GaP, S–N complex (S_{P}–N_{P}), charge 0, spin 1/2, about Cs symmetry, nucleus: P with 4 Ga at 2.35 to 2.43 Å, 2.43 Å from the atom with the most spin, mean of 2 alike; PBEsol on HSE06 geometries (remark: this charge is never the stable one; the isotropic part lacks core polarization; in a test radical the isotropic part was over 25% off the all-electron value); isotropic ³¹P hyperfine coupling a 79.9 MHz; axial ³¹P hyperfine coupling b (A∥ = a + 2b) 9.68 MHz